- GeBi2S2Te2 in R3m, #160, isolated sheet, 1-layer slab: r²SCAN+rVV10 computed energy band gap 0.98 eV
- Ta2Nb2AsP7 in P1, #1: HISS computed energy band gap 0.00 eV